At the r²SCAN+D3(BJ) level, Se3S (P1, triclinic) shows a ΔE_mix vs. C2221 Se and C2221 S of 14.99 meV/atom.